Formula & Space group & System & Theory & Remark & Isotropic ¹⁷⁷Hf hyperfine coupling a [MHz] & Axial ¹⁷⁷Hf hyperfine coupling b (A∥ = a + 2b) [MHz] \\
\hline
ordered Hf₀.₅Zr₀.₅O₂ & Pc, no. 7 & F atom occupying an O lattice site, polar orthorhombic phase, Hf and Zr in alternate (001) planes, charge 0, spin 1/2, on the O site with 1 Hf and 2 Zr at a mean 2.11 Å, about C1 symmetry, nucleus: Hf with 7 O at 2.05 to 2.25 Å, 3.25 Å from the atom with the most spin & PBEsol on HSE06 geometries & hardly checked against measurements for such a metal; the isotropic part lacks core polarization & -4.33 & 3.02 \\
HfO2 & Pca21 & interstitial H, charge 0, spin 1/2, about C1 symmetry, nucleus: Hf with 7 O at 2.04 to 2.32 Å and 1 H at 2.30 Å, 2.3 Å from the atom with the most spin & hybrid DFT (HSE06) & hardly checked against measurements for such a metal; this charge is never the stable one; the electron may be partly the host's own; the orbital term is left out, and may be large; the isotropic part lacks core polarization & -9.25 & 2.47 \\
hafnon (hafnium silicate) & - & H in an interstitial position adjacent to H in an interstitial position, charge -1, spin 1/2, about C2 symmetry, nucleus: Hf with 8 O at 2.11 to 2.31 Å, 3.1 Å from the atom with the most spin, mean of 2 alike & PBEsol on HSE06 geometries & this charge is never the stable one; the isotropic part lacks core polarization & 8.68 & 0.38 \\